wurtzite ZnO with Na on 8.33% of the cation sites and compensating vacancies on 4.17% of the O sites (relaxed lattice parameters and positions (zero stress), one Zn44Na4O46 SQS, no configurational averaging) was studied in r2SCAN+rVV10 (remark: not checked against measurements), where its static permittivity perpendicular to c (at fixed strain) equals 8.55 and its static permittivity along c (at fixed strain) equals 9.28. Within HSE06, wurtzite-type Al0.67Sc0.33N with calcium substituted on 4.17% and hafnium on 4.17% of the cation sites (relaxed lattice parameters and positions (zero stress), one Al28Sc16Hf2Ca2N48 SQS, no configurational averaging) is found to have a static permittivity perpendicular to c (at fixed strain) of 9.58 and a static permittivity along c (at fixed strain) of 13.36. Within LDA, Mg-doped wurtzite ZnS with Mg on 33.3% of cation sites (relaxed lattice parameters and positions (zero stress), one Zn32Mg16S48 SQS, no configurational averaging) (remark: not checked against measurements) is found to have a static permittivity perpendicular to c (at fixed strain) of 7.88, a static permittivity along c (at fixed strain) of 8.37, an optical permittivity perpendicular to c of 5.39 and an optical permittivity along c of 5.50. wurtzite-type GaN with beryllium substituted on 4.17% and zirconium on 4.17% of the cation sites (relaxed lattice parameters and positions (zero stress), one Ga44Be2Zr2N48 SQS, no configurational averaging) was studied in LDA (remark: not checked against measurements), where its static permittivity perpendicular to c (at fixed strain) equals 10.12 and its static permittivity along c (at fixed strain) equals 11.35. Ca-doped wurtzite ZnS with Ca on 33.3% of cation sites (relaxed lattice parameters and positions (zero stress), one Zn32Ca16S48 SQS, no configurational averaging) was studied in r²SCAN (remark: not checked against measurements), where its static permittivity perpendicular to c (at fixed strain) equals 8.89, its static permittivity along c (at fixed strain) equals 10.58, its optical permittivity perpendicular to c equals 4.79 and its optical permittivity along c equals 4.88. Within PBEsol, Ca-doped wurtzite ZnS with Ca on 25% of cation sites (relaxed lattice parameters and positions (zero stress), one Zn36Ca12S48 SQS, no configurational averaging) (remark: not checked against measurements) is found to have a static permittivity perpendicular to c (at fixed strain) of 9.55, a static permittivity along c (at fixed strain) of 11.01, an optical permittivity perpendicular to c of 5.59 and an optical permittivity along c of 5.72.